Computed values

When tetragonal Pd$_{5}$GaSi [P4/mmm] is calculated with r2SCAN, the ε$_{1}$ at 633 nm is -3.0 and the imaginary dielectric function ε$_{2}$(633 nm) is 29. When YFe6Sn6 [P6/mmm] is calculated with r2SCAN, the ε$_{1}$ at 633 nm is 5.7 and the imaginary dielectric function ε$_{2}$(633 nm) is 23. We ran r2SCAN on V5Mo2Ir [I4/mmm] and found that its ε$_{1}$ at 633 nm is -2.4 and its imaginary dielectric function ε$_{2}$(633 nm) is 33. When tetragonal Pd$_{5}$BiSe [P4/mmm] is calculated with r2SCAN, the ε$_{1}$ at 633 nm is -2.7 and the imaginary dielectric function ε$_{2}$(633 nm) is 22. We ran r2SCAN on cubic Sc$_{3}$SeS$_{3}$ [I4$_{1}$32] and found that its ε$_{1}$ at 633 nm is 6.0 and its imaginary dielectric function ε$_{2}$(633 nm) is 1.5. When BaSi6 [Cmcm] is calculated with r2SCAN, the ε$_{1}$ at 633 nm is 14 and the imaginary dielectric function ε$_{2}$(633 nm) is 9.9. When pyrite-type OsO$_{2}$ is calculated with r2SCAN, the ε$_{1}$ at 633 nm is -11 and the imaginary dielectric function ε$_{2}$(633 nm) is 6.0. When tetragonal HfZrRh$_{4}$Zn$_{2}$ [P4/mmm] is calculated with r2SCAN, the ε$_{1}$ at 633 nm is -5.7 and the imaginary dielectric function ε$_{2}$(633 nm) is 15. When orthorhombic NiBiSb [Pmn2$_{1}$] is calculated with r2SCAN, the ε$_{1}$ at 633 nm is -5.9 and the imaginary dielectric function ε$_{2}$(633 nm) is 31. When monoclinic La$_{4}$Cu$_{2}$In$_{5}$ [P2/m] is calculated with r2SCAN, the ε$_{1}$ at 633 nm is -6.5 and the imaginary dielectric function ε$_{2}$(633 nm) is 19. We ran r2SCAN on orthorhombic MgZnGa$_{2}$ [Cmcm] and found that its ε$_{1}$ at 633 nm is -18 and its imaginary dielectric function ε$_{2}$(633 nm) is 42. When cubic TiMnRu$_{2}$ [Fm-3m] is calculated with r2SCAN, the ε$_{1}$ at 633 nm is 8.6 and the imaginary dielectric function ε$_{2}$(633 nm) is 27. When monoclinic La$_{8}$Ag$_{2}$Ga [C2/m] is calculated with r2SCAN, the ε$_{1}$ at 633 nm is -12 and the imaginary dielectric function ε$_{2}$(633 nm) is 22. When Hf4CuInN2 [P-6m2] is calculated with r2SCAN, the ε$_{1}$ at 633 nm is -2.0 and the imaginary dielectric function ε$_{2}$(633 nm) is 18. When hexagonal TiV$_{2}$ [P6$_{3}$/mmc] is calculated with r2SCAN, the ε$_{1}$ at 633 nm is -3.7 and the imaginary dielectric function ε$_{2}$(633 nm) is 33. When Mo2Ga2Al7 [C2/m] is calculated with r2SCAN, the ε$_{1}$ at 633 nm is 13 and the imaginary dielectric function ε$_{2}$(633 nm) is 19. We ran r2SCAN on tetragonal Sr$_{2}$CuAu$_{3}$Zn$_{4}$ [P-4m2] and found that its ε$_{1}$ at 633 nm is -15 and its imaginary dielectric function ε$_{2}$(633 nm) is 14. We ran r2SCAN on orthorhombic LaNiAuAl$_{5}$ [Imm2] and found that its ε$_{1}$ at 633 nm is 3.9 and its imaginary dielectric function ε$_{2}$(633 nm) is 29. When tetragonal Ba$_{4}$Hg$_{3}$Tl [I4/mmm] is calculated with r2SCAN, the ε$_{1}$ at 633 nm is -9.1 and the imaginary dielectric function ε$_{2}$(633 nm) is 12. When hexagonal Zr$_{6}$CoSb$_{2}$ [P-62m] is calculated with r2SCAN, the ε$_{1}$ at 633 nm is 3.7 and the imaginary dielectric function ε$_{2}$(633 nm) is 20. When Sc2CuSb [Amm2] is calculated with r2SCAN, the ε$_{1}$ at 633 nm is 7.0 and the imaginary dielectric function ε$_{2}$(633 nm) is 12. When HfPdAs2 [P4/nmm] is calculated with r2SCAN, the ε$_{1}$ at 633 nm is -7.0 and the imaginary dielectric function ε$_{2}$(633 nm) is 20. We ran r2SCAN on hexagonal Hf$_{3}$Pt$_{3}$Zn$_{2}$ [P6$_{3}$/mcm] and found that its ε$_{1}$ at 633 nm is -2.1 and its imaginary dielectric function ε$_{2}$(633 nm) is 23. When orthorhombic Nb$_{2}$PtN [Cmcm] is calculated with r2SCAN, the ε$_{1}$ at 633 nm is 2.5 and the imaginary dielectric function ε$_{2}$(633 nm) is 31.